Calculated properties

When a neutral missing In atom in InCoSb (F-43m, no. 216) (24-atom cell, from the pure elements) is calculated with PET-OMat-S (machine-learned potential), the formation energy E_f is 1.1 eV.
We ran r2SCAN on neutral O at an interstitial site in BaCuAs (P213, no. 198) (24-atom cell) and found that its calculated largest Eg near the Fermi energy is 0.650 eV and its calculated HOMO-LUMO gap is 0.000 eV.
When CoPd (R-3m, no. 166) is calculated with HSE06 (remark: doubtful: the cells may be in different spin or electronic states, so their differences needn't come from the stated change), the density of electronic states g(E) within roughly 0.2 eV on either side of the Fermi level is 0.543 states/eV per atom, the spin polarization around the Fermi energy is -61.30 % and the maximum site-projected spin moment is 2.136 μ_B. Experimentally, CoPd (phase not stated) has an ordered moment of 2 μB (for Co, neutron diffraction).
When Mn2ZnC (R3m, no. 160) is calculated with HSE06 (remark: doubtful: it includes the strain energy of another functional's geometry), the formation energy is 0.3 eV atom⁻¹.
When In2TeS (Cm) is calculated with r2SCAN+D3(BJ), the Hill-averaged shear modulus GH is 13.95 GPa, the aggregate Young's modulus Y (VRH) is 35.54 GPa and the ν_VRH is 0.274.
We ran rev-vdW-DF2 on the (100) surface plane of TiMo2Al2 (P4/mbm, no. 127) (6.7 Å film) (remark: doubtful: it includes the strain energy of another functional's geometry) and found that its specific surface energy is 2.8 J/m².
We ran r2SCAN on the (100) surface of LaFeSn3 (I4mm) (9.3 Å film) (remark: doubtful) and found that its work function is 3.9 eV.
When the (010) surface plane of AgCdInS3 (Cm, no. 8) (4.1 Å film) is calculated with HISS, the calculated smallest valence-to-conduction band gap at the same k-point is 3.058 eV.